Compound	Space group	Case	Theory	Result
CsH2ICl8	P-1	-	r2SCAN+rVV10	mean atomic volume 26 A^3/atom
tetragonal TeSe	I4/m	-	r2SCAN+rVV10	density of states at the Fermi level 0.39 per eV per atom
orthorhombic Nb<sub>5</sub>Ga<sub>2</sub>Sn	Fmmm	119Sn Mössbauer resonance	r²SCAN	chemical isomer shift of tin relative to SnO<sub>2</sub> or CaSnO<sub>3</sub> 1.56 mm/s; nuclear quadrupole splitting of Sn -0.68 mm/s; principal EFG component V<sub>zz</sub> at the Sn site 8.24 ×10²¹ V/m²; asymmetry parameter η of the Sn EFG tensor 0.01
BaTe₂Y	R-3m, No. 166	-	r2SCAN+rVV10	Bader volume averaged over Ba sites 29.1 Å^3; Bader volume averaged over Y sites 17.6 Å^3; Bader volume averaged over Te sites 46.1 Å^3
monoclinic FeBr<sub>2</sub>·4H<sub>2</sub>O	P2<sub>1</sub>/c	-	r2SCAN+U+rVV10 shifted to the HSE06 gap	long-wavelength index of refraction 1.68; electronic contribution to the dielectric constant 2.81; refractive index at 589 nm 1.70; long-wavelength Δn 0.076; birefringence at 589 nm 0.080; Abbe number 40
orthorhombic Na<sub>4</sub>LiCuF<sub>8</sub>	Cmmm	-	r2SCAN shifted to the HSE06 gap	direct-transition absorption onset at α = 1 × 10⁴ cm⁻¹ 4.32 eV; theoretical optical absorption onset relative to E<sub>g</sub> 0.24 eV; direct-transition absorption onset at α = 10 × 10⁴ cm⁻¹ 5.13 eV; α at 589 nm (direct transitions only) 0.00 per μm; ideal solar cell efficiency for a 0.5 μm thick absorber with direct absorption only 0.0 %
Tl3Nd2DyTe6	C2/m	-	r2SCAN+rVV10	DOS-weighted average of E − E<sub>VBM</sub> over occupied Te 5s states -11.14 eV; number of electrons in occupied 5p states per Te atom 4.5; DOS-weighted average of E − E<sub>VBM</sub> over occupied Te 5p states -2.61 eV
Ba3Ca2Si2N6	C2/c	-	HSE06	theoretical band gap 2.6 eV